Within ωB97M-V//ωB97X-D3(BJ), gaseous Mg(OH)(OtBu) (name: (tert-butoxo)(hydroxo)magnesium) (remark: not checked against measurements) is found to have a vertical ionization energy of 9.28 eV, an adiabatic ionization energy of 8.78 eV, an adiabatic electron affinity of 0.29 eV and an anion vertical detachment energy of 1.06 eV.
gaseous TeCl(NCO) (name: chloro(isocyanato)tellurium) was studied in ωB97M-V//ωB97X-D3(BJ) (remark: not checked against measurements), where its vertical ionization energy equals 8.79 eV, its adiabatic ionization energy equals 8.66 eV, its vertical electron affinity equals 0.86 eV, its adiabatic electron affinity equals 2.66 eV and its anion vertical detachment energy equals 3.96 eV.
gaseous CuHCl (name: chlorohydridocopper) was studied in ωB97M-V//ωB97X-D3(BJ) (remark: not checked against measurements), where its vertical ionization energy equals 10.87 eV and its adiabatic ionization energy (the cation is rearranged) equals 7.28 eV.
gaseous AsCl2 (name: arsenic dichloride) was studied in ωB97M-V//ωB97X-D3(BJ) (remark: not checked against measurements), where its vertical ionization energy equals 8.75 eV, its adiabatic ionization energy equals 8.61 eV and its vertical electron affinity equals 1.53 eV.
Within ωB97M-V//ωB97X-D3(BJ), gaseous F3NO (name: trifluoramine oxide) (remark: not checked against measurements) is found to have a vertical ionization energy of 14.13 eV, an adiabatic ionization energy (the cation is in loosely held pieces) of 12.48 eV and an adiabatic electron affinity of 2.77 eV.
gaseous SbO (name: antimony monoxide) was studied in r2SCAN-D4//ωB97X-D3(BJ) (remark: not checked against measurements), where its vertical ionization energy equals 8.21 eV, its adiabatic ionization energy equals 8.21 eV, its vertical electron affinity equals 1.53 eV, its adiabatic electron affinity equals 1.65 eV and its anion vertical detachment energy equals 1.66 eV.
Within CCSD(T)//ωB97X-D3(BJ), gaseous InMe2(vinyl) (name: dimethyl(vinyl)indium) (remark: not checked against measurements) is found to have a vertical ionization energy of 9.14 eV, an adiabatic ionization energy of 8.18 eV, an adiabatic electron affinity of 0.37 eV and an anion vertical detachment energy of 1.08 eV.
gaseous Ir(PMe3) (name: (trimethylphosphine)iridium) was studied in B2GP-PLYP-D3(BJ)//ωB97X-D3(BJ) (remark: not checked against measurements), where its vertical ionization energy equals 6.94 eV and its adiabatic ionization energy equals 6.78 eV.
Within r2SCAN-D4//ωB97X-D3(BJ), gaseous W(CO)3(N2) (name: tricarbonyl(dinitrogen)tungsten) (remark: not checked against measurements) is found to have a vertical ionization energy of 8.20 eV, an adiabatic ionization energy of 8.22 eV, a vertical electron affinity of 1.82 eV, an adiabatic electron affinity of 1.99 eV and an anion vertical detachment energy of 2.34 eV.
gaseous In(NCO) (name: (isocyanato)indium) was studied in ωB97M-V//ωB97X-D3(BJ) (remark: not checked against measurements), where its vertical ionization energy equals 9.66 eV, its adiabatic ionization energy equals 9.31 eV, its vertical electron affinity equals 0.48 eV, its adiabatic electron affinity equals 0.61 eV and its anion vertical detachment energy equals 0.70 eV.
gaseous CFBrI (name: bromofluoroiodomethyl radical) was studied in B2GP-PLYP-D3(BJ)//ωB97X-D3(BJ) (remark: not checked against measurements), where its vertical ionization energy equals 8.42 eV, its vertical electron affinity equals 0.97 eV, its adiabatic electron affinity equals 2.34 eV and its anion vertical detachment energy equals 3.32 eV.
gaseous ICl3 (name: iodine trichloride) was studied in PBE0-D3(BJ)//ωB97X-D3(BJ) (remark: not checked against measurements), where its vertical ionization energy equals 10.12 eV, its adiabatic ionization energy (the cation is rearranged) equals 9.53 eV, its vertical electron affinity equals 2.52 eV, its adiabatic electron affinity equals 3.75 eV and its anion vertical detachment energy equals 4.49 eV.
Within CCSD(T)//ωB97X-D3(BJ), gaseous SiMe(OH)3 (name: trihydroxy(methyl)silane) (remark: not checked against measurements) is found to have a vertical ionization energy of 11.45 eV and an adiabatic ionization energy of 10.00 eV.
Within ωB97M-V//ωB97X-D3(BJ), gaseous Ga(OEt)2 (name: diethoxogallium) (remark: not checked against measurements) is found to have a vertical ionization energy of 8.19 eV, an adiabatic ionization energy of 6.96 eV, a vertical electron affinity of 1.62 eV, an adiabatic electron affinity of 2.32 eV and an anion vertical detachment energy of 2.79 eV.
Within B2GP-PLYP-D3(BJ)//ωB97X-D3(BJ), gaseous HfH3Cl (name: chlorotrihydridohafnium) (remark: not checked against measurements) is found to have a vertical ionization energy of 11.09 eV, an adiabatic ionization energy (the cation is rearranged) of 8.93 eV, a vertical electron affinity of 0.39 eV, an adiabatic electron affinity of 0.60 eV and an anion vertical detachment energy of 1.12 eV.
gaseous TeBr(NH2) (name: amidobromotellurium) was studied in r2SCAN-D4//ωB97X-D3(BJ) (remark: not checked against measurements), where its vertical ionization energy equals 8.26 eV, its adiabatic ionization energy equals 8.11 eV, its vertical electron affinity equals 0.42 eV, its adiabatic electron affinity equals 1.64 eV and its anion vertical detachment energy equals 2.58 eV.